formula & case & method & average distance between the defect N and its 2 neighbouring La atoms in a supercell of 70 lattice sites sampled at a single k-point [Å] & average distance between the defect F and its 3 neighbouring La atoms in a supercell of 70 lattice sites sampled at a single k-point [Å] \\
\hline
hexagonal La2O3 & F–N complex (FO–NO), q = -2, at one 6-coordinate O site and one 4-coordinate O site, point group C1 & PBEsol at r2SCAN's lattice & 2.299 & 2.751 \\